Computed values

CsO3Cl (Pmn21), +1.5% biaxial strain in the (100) plane
functional: HSE06@PBE
theoretical minimum direct band gap: 7.008 eV

Mn2PI (P3m1)
functional: PET-OMat-S (machine-learned potential)
remark: not the ground state; doubtful: it relaxed to a cell whose proportions differ from the given one's by over 8%
ΔE$_f$: 0.0 eV per atom

In$_2$As$_2$AlP$_5$ (R3m, #160)
functional: GFN1-xTB (tight binding)
C$_{44}$: 26.67 GPa
ν (Hill average): 0.341
longitudinal acoustic velocity (polycrystalline average): 4.107 km/s
v$_t$ (polycrystal): 2.015 km/s
Debye temperature Θ$_D$ from the average sound velocity: 240.6 K

AlAg (C2/m), +1% biaxial strain in the (100) plane, other dimensions held
functional: PBEsol
average DOS within approximately ±0.2 eV of the Fermi level: 0.377 states/eV per atom
mean Fermi speed: 9.409 10⁵ m/s

alpha-quartz SiO2 (P3221), +2% biaxial strain in the (0001) plane
functional: non-SCC DFTB (tight binding)
energy difference ΔE with respect to the unstrained lattice: 2.226 meV atom⁻¹
direction-averaged in-plane stress σ$_{ip}$ (positive for tension): 1.398 GPa

WTi2VS8 (Cmm2)
functional: LDA
ΔE$_f$: -1.3 eV per atom

NbTaP$_2$ (P-6m2, #187), -1% axial strain in the [1-100] direction
functional: PBE
unit-cell parameter a: 3.303 Å
lattice constant c: 6.695 Å
theoretical density: 8.763 g/cm3
⟨d$_{NN}$⟩: 2.538 Å
shortest Ta–neighbor distance in the first coordination shell: 2.539 Å
largest Ta–ligand distance in the first coordination shell: 2.543 Å

Pt$_2$GeSi (Pmc2$_1$, #26)
functional: PBE
unit-cell parameter a: 3.687 Å
unit-cell parameter b: 6.114 Å
lattice constant c: 5.738 Å
theoretical density: 12.61 g/cm3
⟨d$_{NN}$⟩: 2.455 Å
shortest Pt–neighbor distance in the first coordination shell: 2.413 Å

Cs$_2$SnPbI$_6$ (P4/m, #83)
functional: PET-OMat-S (machine-learned potential)
remark: without LO-TO splitting
highest-frequency Γ mode without LO–TO splitting: 107 cm^-1

Hf$_2$Ti$_2$C$_3$N (R3m, #160), -0.8% axial strain in the [1-100] direction
functional: PET-OMAD-S (machine-learned potential)
energy difference ΔE with respect to the unstrained lattice: 0.916 meV atom⁻¹
uniaxial stress (tension positive): -3.326 GPa

GaAlNP (Pmm2, #25), +1% axial strain in the [100] direction
functional: TPSS
remark: doubtful: it includes the strain energy of another functional's geometry
energy difference ΔE with respect to the unstrained lattice: 1.474 meV atom⁻¹

WTiSe$_3$Te, isolated sheet, +0.75% equibiaxial in-plane strain
functional: PBEsol
theoretical bandgap energy: 0.0 eV